1. bare Cu(111), reaction HfI4 → HfI3* + I*, 0.88 nm² cell: r2SCAN+rVV10 Bader charge on the reacting Cu atom in the transition state 0.01 e, Bader charge on the reacting Hf atom in the transition state 1.81 e, Bader charge on the reacting I atom in the transition state -0.35 e